DFT results

tetragonal SrCaTiSnO6 in I-4
functional: PBE
remark: doubtful
m_h* (harmonic average over directions): 2.191 m0

rhombohedral lead zinc sulfide (PbZnS2) in R3m
functional: LDA
mass per unit volume: 5.660 g/cc
average nearest-neighbour interatomic distance: 2.418 Å
lattice constant a: 3.837 Å
lattice parameter c: 23.24 Å
avg. NN distance at the Zn site (4 neighbors): 2.321 Å